First-principles data

Calculations on a S-on-O substitution neighboring a W-on-Hf substitution (S_O–W_Hf) in monoclinic HfO2 (P2_1/c, no. 14) (charge 0, spin 1, on the O site with 3 Hf at a mean 2.08 Å, about C1 symmetry, nucleus: Hf with 7 O at 2.04 to 2.23 Å, 3.49 Å from the atom with the most spin) with r2SCAN on HSE06 geometries (remark: hardly checked against measurements for such a metal; the isotropic part lacks core polarization) yield a ¹⁷⁷Hf isotropic hyperfine parameter a_iso of 5.26 MHz and a dipolar ¹⁷⁷Hf hyperfine coupling constant T (A∥ = a_iso + 2T) of 0.25 MHz.